First-principles data

## Pm-3m ErMg(100) on Pnma GeS(100), fit 2
r2SCAN+rVV10 with HSE06 band edges results
remark: this method failed a lab check: a barrier's change between two metals on one substrate; 4f levels left out
Φ_Bn: 0.411 eV
Φ_Bp: 1.28 eV